DFT results

| formula | symmetry | case | theory | remark | result |
|---|---|---|---|---|---|
| 4H-silicon carbide | P6_3mc, #186 | nearest-neighbor C_i–Mg_Si pair, 4H polytype, charge +1, spin 1/2, on the quasi-cubic site of Si, about Cs symmetry, nucleus: C with 4 Si at 1.87 to 1.90 Å, 4.27 Å from the atom with the most spin, mean of 2 alike | HSE06 | - | A_iso(¹³C) 11.2 MHz; dipolar ¹³C hyperfine coupling constant T (A∥ = a_iso + 2T) 1.71 MHz; local spin population from Voronoi analysis 0.016 electrons; PAW-sphere s spin population of the atom 0.002 electrons; spin-up minus spin-down p occupation in the atom's PAW sphere 0.009 electrons |
| cubic diamond (carbon) | - | Zn_C center, charge 0, spin 1, about C2v symmetry, nucleus: C with 3 C at 1.48 to 1.51 Å and 1 Zn at 1.78 Å, 2.94 Å from the atom with the most spin, mean of 2 alike | HSE06 | - | A_iso(¹³C) 8.84 MHz; dipolar ¹³C hyperfine coupling constant T (A∥ = a_iso + 2T) 8.21 MHz; local spin population from Voronoi analysis 0.133 electrons; PAW-sphere s spin population of the atom 0.005 electrons; spin-up minus spin-down p occupation in the atom's PAW sphere 0.088 electrons |
| sapphire (alumina) | - | nearest-neighbor Cl_O–C_Al pair, charge +1, spin 1/2, about C1 symmetry, nucleus: C with 3 O at 1.35 to 1.41 Å, part of the defect and with the most spin | PBEsol on HSE06 geometries | - | A_iso(¹³C) 544 MHz; dipolar ¹³C hyperfine coupling constant T (A∥ = a_iso + 2T) 72.1 MHz; local spin population from Voronoi analysis 0.643 electrons |
| hafnium oxide | Pca2_1, #29 | nearest-neighbor Si_Hf–C_O pair, charge -1, spin 1/2, on the O site with 4 Hf at a mean 2.18 Å, about C1 symmetry, nucleus: C with 1 Si at 1.86 Å and 3 Hf at 2.32 to 2.42 Å, part of the defect and with the most spin | DD-PBE0 on HSE06 geometries | this charge is never the stable one; the electron may be partly the host's own | A_iso(¹³C) 55.0 MHz; dipolar ¹³C hyperfine coupling constant T (A∥ = a_iso + 2T) 61.0 MHz; local spin population from Voronoi analysis 0.705 electrons |